crystal & case & functional & remark & vertical absorption energy for exciting a valence band electron to the defect at charge +3 [eV] \\
\hline
β-gallia & Tc on the Ga site, 4-fold O-coordinated Ga site, mean distance 1.84 Å, total magnetic moment 1 μB for q = +3 and 2 μB for q = +2, metastable configuration for q = +2 & HSE06 hybrid DFT & the host also self-traps holes; such energies were too low in their lab check & 2.17 \\